Calculated properties

HSE06-D3(BJ)//r²SCAN+rVV10 run on amorphous SiO2 with 4.1 OH per 100 Å² of surface, reaction CH3O3S* + H2O → MeSO3H + OH* at a full inhibitor layer of methanesulfonic acid (bound by MeSO3H + OH* → CH3SO3* + H2O; 3.4 per nm²), 1.45 nm² periodic slab model (remark: r2SCAN+rVV10 missed its lab check on layers' densities and losses; one patch of a glass that a learned potential made; the slab has a lower form) finished: activation barrier (from the adsorbed state) = 1.05 eV, transition-state energy (relative to the separated reactants) = 0.47 eV, reaction energy (from the separated reactants to the adsorbed products) = -0.18 eV, reaction energy (from the separated reactants to the separated products) = 0.57 eV, reaction energy (from the separated reactants to the separated products, with the surface annealed) = 0.30 eV, desorption energy of the gaseous product = 0.74 eV
ωB97M-V//r²SCAN+rVV10 run on clean (2×2)-reconstructed AlN(000-1) with aluminum adatoms, reaction NH3(g) → NH2* + H* (dissociative adsorption; NH2 goes to the Al adatom and H to the N rest atom) at an adatom and the nearest rest atom (bare Al and bare N), 1.00 nm² simulation cell (remark: r2SCAN+rVV10 missed its lab check on barriers) finished: activation barrier (from the adsorbed state) = 0.49 eV, transition-state energy (relative to the separated reactants) = -1.40 eV, reverse barrier = 1.86 eV
optB88-vdW//r²SCAN+rVV10 run on amorphous Si2N2O slab bearing NH2 (1.7 nm⁻²), OH (3.4 nm⁻²) and NH (3.4 nm⁻²), reaction C3H9OSi* + H* → C3H10OSi at a full inhibitor layer of (dimethylamino)trimethylsilane (bound by SiMe3(NMe2) + H* → SiC3H9* + C2H7N; 2.5 per nm²), 1.18 nm² periodic slab model (remark: r2SCAN+rVV10 missed its lab check on layers' densities and losses; from a constrained structure, not a true saddle; its edge-sharing tetrahedra may be unusually reactive; one patch of a glass that a learned potential made; the slab has a lower form) finished: activation barrier = 3.47 eV
optB88-vdW//r²SCAN+rVV10 run on amorphous Si3N4 with 4.3 NH2 and 4.3 NH per nm², reaction N-H* + CoCp2 → N-Co(C5H5)* + CpH (CoCp2 = bis(cyclopentadienyl)cobalt), 1.16 nm² cell (remark: r2SCAN+rVV10 missed its lab check on barriers; a lower path may exist; a spin crossing wasn't calculated; its edge-sharing tetrahedra may be unusually reactive; one patch of a glass that a learned potential made; the slab has a lower form) finished: activation barrier (from the adsorbed state) = 1.35 eV, transition-state energy (relative to the separated reactants) = 0.52 eV
PBE0-D3(BJ) on r²SCAN+rVV10 geometries run on vitreous LaAlO3, reaction La-O + H2O → La-OH + H-O of one molecule with one La-O bond, at the bond with the most stable TS found (remark: barely checked against measurements; a learned potential made the glass; probably about 0.2 eV too low, to judge by coupled cluster on molecules; the search is unsure in glasses with a metal; the molecule may have easier ways to react; the attacked bond doesn't fully break) finished: activation barrier (from the molecule's lowest state beside the bond) = 0.04 eV
RPBE//r²SCAN+rVV10 run on bare Si(001)-(2×1) surface, biaxial strain −3.0%, reaction C (second layer) + Si (top layer) → C (top layer) + Si (second layer) (direct exchange between the top two layers; the two bonded atoms swap places directly, with no adatom or vacancy to help), 2.22 nm² simulation cell (remark: not checked against measurements; a bare dimer is flat rather than buckled in some state) finished: activation barrier = 2.74 eV, reverse barrier = 2.75 eV
PBE0-D3(BJ) on r²SCAN+rVV10 geometries run on vitreous La2Si2O7, reaction Si-O + H2O → Si-OH + H-O of one molecule with one Si-O bond, one site chosen for a low-lying TS, bond length 1.59 Å, attacked Si neighbors: 4 O, leaving O neighbors: 1 Si + 2 La, angles to the bond: 105°, 141° (remark: barely checked against measurements; a learned potential made the glass; other bonds change too; probably about 0.2 eV too low, to judge by coupled cluster on molecules; the search is unsure in glasses with a metal; includes the molecule's move from another atom, where it may react more easily; the attacked bond doesn't fully break; a higher saddle may lie on the way) finished: activation barrier (from the molecule's lowest state beside the bond) = 0.71 eV
r²SCAN+rVV10 run on F-terminated Si(100)-(2×1), one F per dimer atom, etch step (*Si)2(*SiF)GeF + HF(g) → (*Si)(*SiF)GeF2 + *SiH (HF breaking the Ge-Si back bond; Ge in place of the reacting Si atom), in-plane supercell area: 1.18 nm2 (remark: this method missed its lab check on barriers) finished: activation barrier (from the adsorbed state) = 1.83 eV, transition-state energy (relative to the separated reactants) = 1.25 eV, reverse barrier = 1.26 eV
HSE06-D3(BJ)//r²SCAN+rVV10 run on zinc-blende ZnS(110), with one H2S for each top Zn, a third of them split into SH and H, etch step *Zn + *SH + HBr(g) → *Zn-Br + H2S(g) (HBr turning SH into H2S), 1.22 nm² cell (remark: not checked against measurements; a barrierless path may exist; the reference surface relaxed to a lower form; the saddle covers only part of the step) finished: activation barrier (from an intermediate) = 0.41 eV, transition-state energy (relative to the separated reactants) = -0.14 eV
rev-vdW-DF2//r²SCAN+rVV10 run on amorphous HfO2 with 6.7 OH per nm², reaction O-H* + SiMe3(NEt2) → O-SiMe3* + HNEt2 (SiMe3(NEt2) = (diethylamino)trimethylsilane), 1.19 nm² cell (remark: r2SCAN+rVV10 missed its lab check on barriers; one patch of a glass that a learned potential made; the saddle covers only part of the step) finished: activation barrier (from the adsorbed state) = 0.78 eV, transition-state energy (relative to the separated reactants) = -0.14 eV
RPBE//r²SCAN+rVV10 run on Ag(111) with 3.5×10¹⁴ cm⁻² Br adsorbed on the terrace, etch step *AgBr + *Br → AgBr2(g) (the Ag is an adatom, and takes Br from the terrace), in-plane supercell area: 1.15 nm2 (remark: not checked against measurements; another form of the site takes a further ligand with no barrier) finished: activation barrier = 0.03 eV, reverse barrier (from the adsorbed products) = 0.06 eV
ωB97M-V//r²SCAN+rVV10 run on amorphous Ta2O5 with 4.7 OH per 100 Å² of surface, reaction C4H12NOSi* + H* → C4H13NOSi at a full inhibitor layer of bis(dimethylamino)dimethylsilane (bound by SiMe2(NMe2)2 + H* → SiC4H12N* + C2H7N; 3.1 per nm²), 1.27 nm² periodic slab model (remark: r2SCAN+rVV10 missed its lab check on layers' densities and losses; one patch of a glass that a learned potential made; the slab has a lower form) finished: activation barrier = 0.57 eV, reaction energy (to the adsorbed products) = 0.52 eV, reaction energy (to the separated products) = 2.36 eV, desorption energy of the gaseous product = 1.84 eV
rev-vdW-DF2//r²SCAN+rVV10 run on adsorbate-free Si(001)-(2×1), reaction PH3(g) → PH2* + H* (dissociative adsorption) at the two atoms of one dimer (bare Ge and bare Ge), 2.36 nm² simulation cell (remark: r2SCAN+rVV10 missed its lab check on barriers; the adsorbed state is at another site) finished: activation barrier (from the adsorbed state) = 1.10 eV
r²SCAN+rVV10 run on bare TiN(100), reaction C2H5O* + H2 → EtOH + H* at a full inhibitor layer of ethanol (bound by EtOH → C2H5O* + ½ H2; 6.7 per nm²), 1.78 nm² cell (remark: this method missed its lab check on layers' densities and losses) finished: activation barrier (from the adsorbed state) = 0.45 eV, transition-state energy (relative to the separated reactants) = 0.41 eV, reaction energy (from the separated reactants to the adsorbed products) = 0.34 eV, reaction energy (from the separated reactants to the separated products) = 2.07 eV, desorption energy of the gaseous product = 1.73 eV
RPBE//r²SCAN+rVV10 run on W(110) clean surface, reaction W(CO)6 → W(CO)5* + CO* (dissociative adsorption), 1.13 nm² simulation cell (remark: r2SCAN+rVV10 missed its lab check on barriers; a barrierless path may exist; a higher saddle may lie on the way; a lower path may exist; the saddle covers only a later part of the step) finished: activation barrier (from the start of the path) = 0.26 eV, transition-state energy (relative to the separated reactants) = -1.95 eV, reverse barrier = 0.62 eV
HSE06-D3(BJ)//r²SCAN+rVV10 run on clean GaN(11-20) surface, reaction N2H4(g) → N2H3* + H* (dissociative adsorption; N2H3 goes to the Ga atom and H to the N atom) at two bonded surface atoms (bare Ga and bare N), computational cell spanning 1.14 nm^2 (remark: r2SCAN+rVV10 missed its lab check on barriers) finished: activation barrier (from the adsorbed state) = 1.64 eV, transition-state energy (relative to the separated reactants) = -0.40 eV, reverse barrier = 1.61 eV
RPBE//r²SCAN+rVV10 run on otherwise H-covered Ge(110), reaction SiH3CH3(g) → SiH3* + CH3* (dissociative adsorption) at two bonded surface atoms (bare Ge and bare Ge), 1.36 nm² cell (remark: r2SCAN+rVV10 missed its lab check on barriers) finished: activation barrier (from the adsorbed state) = 1.87 eV, transition-state energy (relative to the separated reactants) = 2.05 eV, reverse barrier = 2.52 eV, overall barrier (largest rise from any state to a later one) = 2.05 eV
RPBE//r²SCAN+rVV10 run on clean Mo(110) surface, reaction AlEt3 → AlEt2* + Et* (AlEt3 = triethylaluminium), 1.12 nm² periodic slab model (remark: r2SCAN+rVV10 missed its lab check on barriers) finished: activation barrier (from the adsorbed state) = 0.13 eV, transition-state energy (relative to the separated reactants) = -0.32 eV
HSE06-D3(BJ)//r²SCAN+rVV10 run on amorphous Al2O3 with 7.2 OH per 100 Å² of surface, reaction SiMe2(tBu)(NMe2) → SiMe2(tBu)* + NMe2* (SiMe2(tBu)(NMe2) = (tert-butyl)(dimethylamino)dimethylsilane), 1.11 nm² periodic slab model (remark: r2SCAN+rVV10 missed its lab check on barriers; a lower path may exist; one patch of a glass that a learned potential made; other bonds change too; the slab has a lower form) finished: activation barrier (from the adsorbed state) = 2.25 eV, transition-state energy (relative to the separated reactants) = 1.09 eV
HSE06-D3(BJ)//r²SCAN+rVV10 run on otherwise clean Ge(001)-2×1 with one C atom as the first atom's dimer partner, reaction H* + H* → H2(g) (recombinative desorption) at neighbouring atoms of two dimers in one row (Ge-H and Ge-H), 2.56 nm² simulation cell (remark: r2SCAN+rVV10 missed its lab check on barriers; a spin crossing wasn't calculated) finished: activation barrier = 1.75 eV
r²SCAN+rVV10 run on clean Ru(0001) surface, reaction Ta(NMe2)5 → C10H29N5Ta* + H* (by C-H scission; Ta(NMe2)5 = pentakis(dimethylamido)tantalum), 1.01 nm² periodic slab model (remark: this method missed its lab check on barriers) finished: activation barrier (from the adsorbed state) = 0.25 eV, transition-state energy (relative to the separated reactants) = -2.14 eV
r²SCAN+rVV10 run on otherwise H-terminated Al0.25Ga0.75N(0001), reaction CH3* + H* → CH4(g) (recombinative desorption) at two neighbouring top atoms (Ga-CH3 and Ga-H), three out of four top-layer atoms carry H, 1.04 nm² simulation cell (remark: this method missed its lab check on barriers; one random arrangement of the alloy) finished: activation barrier = 2.50 eV, reverse barrier (from the adsorbed products) = 0.48 eV
rev-vdW-DF2//r²SCAN+rVV10 run on H-covered InP(001), 2×2 reconstructed, reaction Ga(C2H5)3(g) + H* → Ga(C2H5)2* + C2H6(g) (exchange with a surface group; the molecule's C atom bonds to the surface group's H atom, and the rest of the molecule stays on the surface) at a surface P atom, one hydrogen bonded to each dimer, in-plane cell area 1.39 nm² (remark: not checked against measurements) finished: activation barrier (from the adsorbed state) = 0.86 eV, transition-state energy (relative to the separated reactants) = -0.25 eV, reverse barrier (from the adsorbed products) = 1.14 eV
r²SCAN+rVV10 run on amorphous SiCN:H dielectric whose H atomic fraction is 21% (represented by Si46N32C26H28), reaction Si-H + NH3 → Si-NH2 + H2 of one molecule with one Si-H bond, at the bond with the most stable TS found (remark: barely checked against measurements; the glass is a bond-switching model; this glass's gap and easiest reactions may be those of defects; probably about 0.2 eV too low, to judge by coupled cluster on molecules) finished: activation barrier (from the molecule's lowest state beside the bond) = 1.02 eV